When a (110)-oriented surface of TbPt4In [F-43m, No. 216] (2 Pt termination above TbPt2In) is calculated with r2SCAN meta-GGA, the work function Φ is 4.42 eV.
When N on Se's site in Cu2Al2Te3Se [C2] is calculated with HSE06 hybrid DFT, the transition level ε(−/0) measured from the VBM is 0.06 eV and the transition level ε(−/0) measured down from the CBM is 1.99 eV.
We ran r2SCAN+U on the (21-34) surface of CaVO2 [R-3m] (ending in CaVO2 over CaVO2) and found that its magnetization integrated within the sphere around each topmost V atom is 1.97 μ_B.
When a (0001)-oriented surface of NaTmS2 [R-3m, No. 166] (half a layer of Na termination above S, from the bulk band edges) is calculated with r2SCAN meta-GGA (remark: 4f levels left out), the CBM depth below vacuum is 0.52 eV.
We ran r2SCAN with HSE06 band edges on Cr on Ge's site in CaGe4O9 [C2] (site 4c at 0.22 0.29 0.32) and found that its zero-phonon line energy E_ZPL for capture of an electron by the defect with charge +1 is 2.61 eV, its Franck–Condon shift for electron capture at charge +1 is 1.19 eV, its mean phonon energy ħω for electron capture at q = +1 is 85 meV, its classical nonradiative multiphonon (NMP) barrier for electron capture in charge state +1 is 0.42 eV, its emission maximum assuming radiative electron capture by a center of charge +1 is 1.42 eV and its FWHM at 300 K of the luminescence from electron capture by a centre of charge +1 is 0.78 eV.
When Cd2GeCl6 [P-31m, No. 162] is calculated with r2SCAN+rVV10, the formation energy per atom is -1.24 eV/atom.
We ran HSE06 hybrid DFT on the Se_i defect in Ca5SeS4 [C2/m, No. 12] and found that its transition level ε(+/2+) measured from the VBM is 0.38 eV, its transition level ε(+/2+) measured down from the CBM is 2.85 eV, its transition level ε(0/+) measured from the VBM is 0.39 eV and its transition level ε(0/+) measured down from the CBM is 2.85 eV.
When the (100) surface of Ni2Mn3O8 [C2/m] (ending in Ni over 4 O, from the bulk band edges) is calculated with HSE06 hybrid DFT, the ionization potential (IP) is 6.48 eV.